Calculated properties

When the (100) surface of La3Pd2Si2N3 in I4/mmm (3.9 Å film) is calculated with r²SCAN, the work function φ is 2.65 eV.
We ran r²SCAN on the (110) surface of CrIrGa2 in Fm-3m (10.7 Å film) and found that its work function φ is 4.80 eV.
When the (1 0 0) facet of Al1 Co1 Cu5 in I4mm (6.5 Å film) is calculated with r²SCAN, the work function φ is 4.29 eV.
When a film, in (100) orientation, of Ni7 Pd5 (about 12 Å thick ({10-12} on the underlying hexagonal axes), with Fe for the outermost Pd) is calculated with HSE (remark: doubtful), the work function φ is 4.37 eV.